DFT results

Calculations on orthorhombic Ba<sub>2</sub>Sc<sub>2</sub>Ag<sub>2</sub>S<sub>4</sub>TeSe [Amm2, No. 38] with SevenNet-0 (machine-learned potential) (remark: doubtful: the cell and its end members may not have kept one structure) yield a ΔE<sub>mix</sub> vs. Cmcm BaScAgS<sub>2</sub>Se and Cmcm BaScAgS<sub>2</sub>Te of 3.940 meV atom⁻¹.